{"compound": "a shorted capacitor of wurtzite Ga0.67Sc0.33N (0001) between Mo-ended MoN(0001) electrodes", "system": "8 cation planes thick, ordered alloy with zigzag chains of the rarer cation, NiAs-type MoN strained to fit the film, single domain, at the interface that the polarization points away from", "method": "r2SCAN+rVV10", "remark": "not checked against measurements; an interface reacted", "areal density of contacts from the film's N to the electrode's Mo [per nm²]": 31.7, "shortest length of contacts from the film's N to the electrode's Mo [Å]": 2.04, "mean length of contacts from the film's N to the electrode's Mo [Å]": 2.10, "areal density of contacts from the film's Ga to the electrode's Mo [per nm²]": 14.1, "shortest length of contacts from the film's Ga to the electrode's Mo [Å]": 2.66, "mean length of contacts from the film's Ga to the electrode's Mo [Å]": 2.81}
{"compound": "InGaZnO4 (space group R3m) doped with 3.1×10²¹ cm⁻³ Sb on 25% of the In sites", "system": "crystal with Ga and Zn in separate layers, periodic array of neutral dopants, at the undoped r2SCAN lattice, no spin-orbit coupling", "method": "TASK on r2SCAN geometries", "remark": "not checked against measurements; the conduction band edge is ill-defined", "shift on doping of the lowest level into which the conduction band edge splits [eV]": -1.680, "spectral weight of the lowest level into which the conduction band edge splits [%]": 45, "shift on doping of the second-lowest level into which the conduction band edge splits [eV]": 0.894, "spectral weight of the second-lowest level into which the conduction band edge splits [%]": 51}
{"compound": "amorphous phase of In-Ga-Zn-O with 4:1:1 cation stoichiometry", "system": "In atom (bonded to 6 O at 2.09 to 2.48 Å), defect-free, quenched sample 3", "method": "HSE06 on r2SCAN geometries", "remark": "such values missed their lab check, which had only other elements; a learned potential made the glass", "quadrupole coupling C_Q of ¹¹⁵In [MHz]": 292}
{"compound": "4H-carborundum", "system": "silver-for-silicon substitution, 4H polytype, hexagonal (h) Si site, neutral, 3 unpaired electrons, 1e20 defects/cm³, 300 K, relaxation-time approximation", "method": "HSE06 (partly with r2SCAN force constants) + T-matrix and Boltzmann transport", "remark": "the same calculation in r2SCAN missed its lab check; leaves out scattering by the defect's spin or reorientation; from a small supercell, whose images affect the defect strongly", "phonon frequency (below which 50% of the heat is carried) [THz]": 2.6, "phonon mean free path (below which 50% of the heat is carried) [nm]": 490}
{"compound": "freestanding (0001)-oriented film of wurtzite AlN (P63mc, 10 cation layers thick)", "system": "2×2 cell, with 3 × (F⁻ added on the positive face and H⁺ added on the negative face) per 33 Å² cell", "method": "r2SCAN+rVV10", "remark": "not checked against measurements", "mean bond length in cation layer 1 (counted from the polarization's positive face) [Å]": 1.855, "mean bond length in cation layer 2 (counted from the polarization's positive face) [Å]": 1.892, "mean bond length in cation layer 3 (counted from the polarization's positive face) [Å]": 1.890, "mean bond length in cation layer 4 (counted from the polarization's positive face) [Å]": 1.890, "mean bond length in cation layer 5 (counted from the polarization's positive face) [Å]": 1.890, "mean bond length in cation layer 6 (counted from the polarization's positive face) [Å]": 1.889}
{"compound": "amorphous SiO2 with 4.1 OH per nm²", "system": "reaction O-H* + GeCl4 → O-GeCl3* + HCl, 1.45 nm² cell", "method": "r2SCAN+rVV10", "remark": "this method missed its lab check on barriers; a higher saddle may lie on the way; one patch of a glass that a learned potential made; the slab has a lower form", "transition-state energy (relative to the separated reactants) [eV]": 0.38}
{"compound": "Al", "space_group": "Fm-3m", "system": "cleavage through a sheet of Se on Al sites in the (111) plane, 3.63 Se per nm² or 1 per 4 primitive cells of the plane, neutral cell, cut between atomic planes 2.30 Å apart", "method": "r2SCAN+rVV10 on r2SCAN geometries", "remark": "not checked against measurements", "change in the rigid work of separation per Se atom (from the pure crystal's) [eV]": -1.11, "peak traction (in rigid separation, estimated at r2SCAN's peak opening) [GPa]": 8.71, "relative change in the peak traction (from the pure crystal's, estimated at r2SCAN's peak opening) [%]": -37.8}
{"compound": "Al(C2H5)2(EtCp) adsorbed on Al/Ni-terminated NiAl(110)", "method": "optB88-vdW//rev-vdW-DF2", "remark": "the same calculation in rev-vdW-DF2 missed its lab check; a bond is so stretched that an adsorbate may be little more than its pieces; some starts fell apart, so it may be short-lived", "adsorption energy (negative if bound) [eV]": -1.34, "formation energy (against Al(s), CH4(g) and H2(g)) [eV]": 8.16}